Computed values

CePtSi [I41md, No. 109]
functional: DFT (r2SCAN)
main component Vzz of the EFG tensor at Si: 1.63 ×10²¹ V/m²
EFG asymmetry parameter η at the Si site: 0.23

V2PdC [P63/mmc, No. 194]
functional: DFT (r2SCAN)
main component Vzz of the EFG tensor at V: 1.19 ×10²¹ V/m²
EFG asymmetry parameter η at the V site: 0.00
absolute value of the nuclear quadrupole coupling constant of vanadium: 1.49 MHz
highest pure quadrupole resonance frequency of vanadium: 0.320 MHz
main component Vzz of the EFG tensor at Pd: 2.98 ×10²¹ V/m²
EFG asymmetry parameter η at the Pd site: 0.00